{"compound": "CdIn2O2Br4", "space_group": "P2_1/c", "method": "hybrid DFT (HSE06)", "computed minimum vertical gap between the valence and conduction bands [eV]": 3.58, "computed band gap with SOC [eV]": 3.51}
{"compound": "HgBeTe2", "space_group": "I-42d", "method": "hybrid DFT (HSE06)", "computed minimum vertical gap between the valence and conduction bands [eV]": 1.91}